Simulation summary

Crystal	System	Theory	Remark	Result
polar Pca2₁ Hf0.5Zr0.5O2 containing Zn on 3.12% of cation sites together with compensating O-site vacancies on 1.56% of O sites	stress-free, one quasi-random Zr16Hf15ZnO63 cell	r²SCAN+rVV10	-	average dynamical charge of Zn, Born (transverse) 2.40 e; average dynamical charge of Hf, Born (transverse) 5.22 e; average dynamical charge of Zr, Born (transverse) 5.30 e; average dynamical charge of O, Born (transverse) -2.63 e
tetragonal P42/nmc ZrO2 with Zn substituting 9.38% of the cation sites and charge-compensating vacancies on 4.69% of the O sites	stress-free, one quasi-random Zr29Zn3O61 cell	r²SCAN+rVV10	the tetragonal cell is distorted, and is tetragonal only on average	average dynamical charge of Zn, Born (transverse) 2.32 e; average dynamical charge of Zr, Born (transverse) 5.32 e; average dynamical charge of O, Born (transverse) -2.64 e
ZnO (wurtzite)	(0001) film at +1% biaxial strain	r²SCAN+rVV10	-	mean Z*_⊥(Zn), perpendicular to c 2.10 e; mean Born dynamical charge of Zn along [0001] or [001] (c axis) 2.13 e; mean Z*_⊥(O), perpendicular to c -2.10 e; mean Born dynamical charge of O along [0001] or [001] (c axis) -2.13 e
wurtzite ZnO with Mg on 25% of the cation sites, with the dopants filling whole columns along c	stress-free, Zn36Mg12O48 cell	r²SCAN+rVV10	-	mean Z*_⊥(Zn), perpendicular to c 2.03 e; mean Born dynamical charge of Zn along [0001] or [001] (c axis) 2.09 e; mean Z*_⊥(Mg), perpendicular to c 1.91 e; mean Born dynamical charge of Mg along [0001] or [001] (c axis) 1.94 e; mean Z*_⊥(O), perpendicular to c -2.00 e; mean Born dynamical charge of O along [0001] or [001] (c axis) -2.05 e
(Na, Ga)-codoped w-ZnO with Na on 16.7% and Ga on 16.7% of cation sites	stress-free, one quasi-random Zn32Na8Ga8O48 cell	r²SCAN+rVV10	-	mean Z*_⊥(Zn), perpendicular to c 2.05 e; mean Born dynamical charge of Zn along [0001] or [001] (c axis) 2.09 e; mean Z*_⊥(Na), perpendicular to c 0.99 e; mean Born dynamical charge of Na along [0001] or [001] (c axis) 1.05 e; mean Z*_⊥(Ga), perpendicular to c 2.75 e; mean Born dynamical charge of Ga along [0001] or [001] (c axis) 2.80 e
wurtzite ZnO with Se on 2.08% of the anion sites	stress-free, Zn48O47Se cell	r²SCAN+rVV10	-	mean Z*_⊥(Zn), perpendicular to c 2.09 e; mean Born dynamical charge of Zn along [0001] or [001] (c axis) 2.15 e; mean Z*_⊥(O), perpendicular to c -2.11 e; mean Born dynamical charge of O along [0001] or [001] (c axis) -2.16 e; mean Z*_⊥(Se), perpendicular to c -1.32 e; mean Born dynamical charge of Se along [0001] or [001] (c axis) -1.52 e